Calculated properties

According to r2SCAN+D3(BJ)-ATM, Ti5Ir6Zn [Immm] has a N(E) within ~0.4 eV of EF of 0.620 states/eV per atom.
At the r2SCAN+rVV10 level, TaNbMoMn(110) surface [P4mm, tetragonal] (13.2 Å slab) (remark: doubtful: the cells may be in different spin or electronic states, so their differences needn't come from the stated change) shows a surface energy γ of 3.15 J/m².
According to vdW-DF, Cl_{O} in Y4O [Pm-3m, cubic] (site fraction 1/8) has a N(E) within ~0.4 eV of EF of 1.189 states/eV per atom.
At the HSE06 level, LaPd8Cu4 [C2/m, monoclinic] shows a N(E) within ~0.4 eV of EF of 0.322 states/eV per atom.
At the r²SCAN level, Pt substituting for Ti in ilmenite NiTiO3 [R-3] (1 in 8) shows a calculated largest Eg near the Fermi energy of 1.743 eV and a calculated electronic gap between occupied and empty levels of 1.743 eV.
At the PBEsol+D3(BJ) level, BaSr3S4 [P4/mmm, tetragonal] (remark: doubtful) shows an electron effective mass m* of 0.40 m0.
At the GGA-PBEsol level, Ba2CdB2O6(100) surface [C2/m, monoclinic] (12.7 Å slab) shows a VBM depth below vacuum of 4.20 eV.
According to MACE-MPA-0 (machine-learned potential), Fe_{Ni} (site 1 of 5) in MoMnNi14 [P4/mmm, tetragonal] (site fraction 1/28) has a substitution energy of -0.43 eV.
At the r²SCAN level, PuRh3 [Pm-3m, cubic] shows a N(E) within ~0.2 eV of EF of 2.516 states/eV per atom and a ⟨vF⟩ of 1.727 10⁵ m/s.
At the r²SCAN level, PtGaS(100) surface [P2_1, monoclinic] (11.0 Å slab) shows a VBM depth below vacuum of 5.23 eV.
At the PET-MAD-S 1.6 (machine-learned potential) level, the (001) surface of K2CdGeSe4 [I-42m] (13.6 Å film) shows a surface energy γ of 0.73 J/m².
According to SOGGA, PtNiCu6 [C2/m, monoclinic] has a N(E) within ~0.2 eV of EF of 0.424 states/eV per atom.